DFT results

Formula, Symmetry, Case, expt., Functional, Result
PtNi5Al2, R-3m, at 2 GPa, -, DFT-PBEsol, atomic volume 11.6 A^3/atom
CsRbF2, R-3m, -, -, WC, theoretical minimum vertical band gap 5.526 eV
ZrHfS3Se, No. 156, on the lattice of ZrTiS3Se, -, PBE+D3(BJ), theoretical energy gap 0.00 eV
SiO2, No. 1, -3.6% biaxial strain in the (001) plane, "unstrained SiO2 (quartz, P3121): band gap 9.0 eV (approximate)", DFT-PBEsol, theoretical energy gap 5.72 eV